Computed values

CdZn₄Te₅ in I4̄m2, tetragonal; r2SCAN+rVV10; density: 5.73 g cm⁻³; decomposition energy ΔEd (compound minus competing phases): 7 meV atom⁻¹; atomization energy per atom: 2.58 eV per atom
CdAlSbSe in Pmn2₁, orthorhombic; Meep, on r2SCAN+rVV10 with the gap of HSE06; metalens zone efficiency at 633 nm: 48 %
CdSiP₂ chalcopyrite; r2SCAN+rVV10; maximum directional lattice thermal conductivity at room temperature from the Boltzmann transport equation with r2SCAN: 13.22 W/m·K; ΔκL/κL from natural to isotopically pure composition (r2SCAN+vdW, 300 K): 2.9 %
high-BaSi₂O₅; r2SCAN0, of the electrons alone, at long wavelengths; double refraction: 0.022; index of refraction: 1.577 [lab value: BaSi2O5 (amorphous): refractive index 1.609 (at 589 nm, glass)]
ScMoO₄ in P2/c, monoclinic; r2SCAN; lowest Γ-point optical vibrational wavenumber: 75 1/cm
SrMg2N2 in P-3m1; r2SCAN; E_form: -0.9 eV per atom
SrGa₂B₂O₇ in Cmcm, orthorhombic, gap: G0W0, wavelength: 193, period: 100, width: 30, height: 150; Meep, on r2SCAN with the gap of G0W0@r2SCAN; wire-grid extinction ratio (ER) at λ = 193 nm: 0.0 dB; optical transmission through the wire-grid polarizer (WGP) at 193 nm: 96 %
Ag2MgGeTe4 in I-4, temperature: 600, carriers: electrons, doping: 19; strained cells' stresses (r2SCAN+rVV10); input longitudinal modulus for the AMSET calculation: 62 GPa
Mg₂CdZnO₄ in I4̄2m, tetragonal; B3LYP; static dielectric constant: 7
CuNpTe₂ in P2₁/c, monoclinic; the Hubbard-I limit (on PBEsol, with multiplets scaled as the lanthanides' are); valency of the f-element ion within the Hubbard-I approximation: 3; valence-band-to-f charge-transfer energy in the Hubbard-I approximation: 3.3 eV
CaI₂ in P3̄m1, trigonal; Boltzmann equation in r2SCAN+rVV10; r2SCAN BTE coherent share of κ_lat at room temperature: 1.61 %; κL,max/κL,min at room temperature (r2SCAN, BTE): 4.23; r2SCAN BTE phonon thermal conductivity κph in the direction of poorest heat conduction at room temperature: 0.72 W/m·K; mean phonon Γ/ω at room temperature (r2SCAN BTE): 1.83 %; average lattice thermal conductivity at room temperature from the Boltzmann transport equation with r2SCAN: 2.27 W/m·K
MgTiIn2 in P4/mmm, gap: HSE06, wavelength: 365, period: 100, width: 30, height: 150; an index that was given by hand (remark: with an index that was given by hand); wire-grid extinction ratio (ER) at λ = 365 nm: 28.5 dB; optical transmission through the wire-grid polarizer (WGP) at 365 nm: 91 %; refractive index n of the film at 365 nm: 0.29; k_film(365 nm): 4.22
trigonal Tl₂MoO₄; r2SCAN+rVV10; density: 7.10 g cm⁻³; decomposition energy ΔEd (compound minus competing phases): 12 meV atom⁻¹; atomization energy per atom: 4.83 eV per atom
Ti₄CuN₂(001) in Cmcm, orthorhombic; r2SCAN; specific surface energy: 2.4 J m-2
chalcopyrite ZnSiAs2 in I-42d, temperature: 300, mass of: Si, mass: 65.4; Boltzmann equation in the hybrid HSE06, with Si's mass set to 65.4; average κL at room temperature (HSE06 BTE, one element's mass modified): 20.80 W/m·K; largest principal value of the HSE06 BTE lattice thermal conductivity tensor at room temperature after mass substitution on one element: 21.66 W/m·K; phonon thermal conductivity κph in the lowest-κ direction at room temperature, from the Boltzmann equation with the HSE06 hybrid functional and a modified mass for one element: 20.36 W/m·K; phonon thermal conductivity anisotropy (highest/lowest direction) at room temperature from the Boltzmann equation in HSE06, with mass substitution on one element: 1.06; HSE06-BTE mean phonon thermal conductivity κph at room temperature with no isotope disorder and the mass of one element substituted: 21.27 W/m·K; mean relative phonon linewidth at room temperature (BTE, HSE06, one element's mass changed): 0.57 %
ErFe6Ge6 in P6/mmm; r2SCAN; G-modulus: 84 GPa; Young's modulus E: 207 GPa
half-Heusler ScPtSb; r2SCAN; E_form: -1.3 eV per atom
LaRhGa4 in Pmma; r2SCAN; density: 7.63 g cm⁻³; atomization energy per atom: 4.13 eV per atom; DOS at the Fermi level: 0.26 per eV per atom
spinel CdFe2O4 in Fd-3m; r2SCAN; bulk modulus B: 170 GPa
Ca₅Sb₂Te₂ in Cmce, orthorhombic; Boltzmann equation in the hybrid HSE06; relative coherence contribution to the lattice thermal conductivity at room temperature (BTE, HSE06): 22.45 %; ratio of the largest to the smallest principal lattice thermal conductivity at room temperature calculated with the HSE06 hybrid functional: 1.18; HSE06 lattice thermal conductivity along the least conductive direction at room temperature: 0.79 W/m·K; HSE06 average phonon linewidth-to-frequency ratio at room temperature: 3.8 %; direction-averaged lattice thermal conductivity κ_lat at room temperature from the HSE06 phonon BTE: 0.88 W/m·K
BaAu₂SiSe₄(010) in I222, orthorhombic; r2SCAN; specific surface energy: 0.2 J m-2
Ba₂YCu₃O₇ in Pmmm, orthorhombic; PBEsol; magnetic moment per atom: 0.0 μB per atom
wurtzite-stannite Cu₂ZnSiS₄; fully quasi-harmonic phonons in HSE06 (with r2SCAN's k-mesh correction); HSE06 fully quasi-harmonic mean linear CTE at room temperature: 11.5 ×10⁻⁶ K⁻¹
Mg₅ZnN₄(021) in Pmmn, orthorhombic; r2SCAN; ionization energy: 2.6 eV
Ca₂SnO₄ in Pbam, orthorhombic; Kwant, on bands from HSE06 with spin-orbit coupling (remark: or less, for an indirect gap, without phonons); tunnel diode peak current density JP: -6 log₁₀ of A/cm²
Sc₂PdAl in Fm3̄m, cubic; r2SCAN; E_form: -0.7 eV per atom
Sr₃MnN₃ in P6₃/m, hexagonal; r2SCAN+DMFT at 600 K, paramagnetic, with an assumed rate for phonons; dc resistivity ρ at T = 600 K (DMFT): 500 micro-ohm cm
AgZnGaSe₃ in Cm, monoclinic; r2SCAN+rVV10; magnetic moment per atom: 0.0 μB per atom
Sc₃IrAg₂ in Cmmm, orthorhombic; r2SCAN; density: 8.02 g cm⁻³; decomposition energy ΔEd (compound minus competing phases): 9 meV atom⁻¹; atomization energy per atom: 4.72 eV per atom; DOS at the Fermi level: 0.59 per eV per atom
Mg₂MnWO₆ in R3, rhombohedral; r2SCAN+U with independent particles and r2SCAN+U's gap; polarization anisotropy of the absorption onset: 0.00 eV; IPA optical dielectric constant: 4.86; optical absorption coefficient α at 589 nm: 0.00 per μm
Mo₃Al₂GeSi₃ in I4mm, tetragonal; r2SCAN+rVV10; magnetic moment per atom: 0.0 μB per atom
Cu2ZnSnTe2Se2 in P1; r2SCAN; volume: 26 Å3/atom